DFT results

With CHGNet 0.3.0 (machine-learned potential), we obtain for InPd2Np2 in No. 127 (remark: not the ground state; doubtful: it relaxed to a cell whose proportions differ from the given one's by over 8%) an elastic modulus C44 of 17.02 GPa, a VRH Poisson's ratio of 0.428, a polycrystalline longitudinal elastic wave velocity vl of 3.084 km s⁻¹, a transverse sound velocity vt of the polycrystalline aggregate of 1.095 km s⁻¹ and a Debye temperature ΘD from the average sound velocity of 130.9 K.